First-principles data

| Compound | Space group | System | Theory | Isotropic ¹³C hyperfine coupling a [MHz] | Axial ¹³C hyperfine coupling b (A∥ = a + 2b) [MHz] | Net spin on the atom (in its Voronoi cell) [electrons] |
|---|---|---|---|---|---|---|
| C | Fd-3m | Na(C), charge -2, spin 1/2, about C3v symmetry, nucleus: C with 3 C at 1.46 Å and 1 Na at 1.91 Å, 3.15 Å from the atom with the most spin, mean of 3 alike | DD-PBE0 on HSE06 geometries | 5.55 | 5.38 | 0.041 |